Simulation summary

trigonal Mo2Cr (space group P-3m1), (0001) facet, slab thickness = 7.9 Å by MACE-MPA-0 (machine-learned potential) -> surface energy per unit area 3.1 J/m^2